DFT results

Q: What does r2SCAN+rVV10 give for amorphous Sb27Ge17Te50Se6 (remark: a learned potential made the glass)?
A: The harmonic phonon specific heat at 100 K is 0.179 kJ/(kg K), the harmonic phonon specific heat at 150 K is 0.199 kJ/(kg K), the harmonic phonon specific heat at 200 K is 0.207 kJ/(kg K), the harmonic phonon specific heat at 250 K is 0.211 kJ/(kg K), the harmonic phonon specific heat at 300 K is 0.214 kJ/(kg K) and the harmonic phonon specific heat at 400 K is 0.216 kJ/(kg K).

Q: What does r2SCAN give for amorphous Fe87B13 (at.%) (remark: a learned potential made the glass)?
A: The harmonic phonon specific heat at 100 K is 0.236 kJ/(kg K), the harmonic phonon specific heat at 150 K is 0.332 kJ/(kg K), the harmonic phonon specific heat at 200 K is 0.386 kJ/(kg K), the harmonic phonon specific heat at 250 K is 0.419 kJ/(kg K), the harmonic phonon specific heat at 300 K is 0.440 kJ/(kg K) and the harmonic phonon specific heat at 400 K is 0.464 kJ/(kg K).